First-principles data

formula & symmetry & system & functional & substitution energy [eV] \\
\hline
GaAlAsSb & R3m & Si substituting for As, 1 in 7 & PET-OMAD-S (machine-learned potential) & 1.2 \\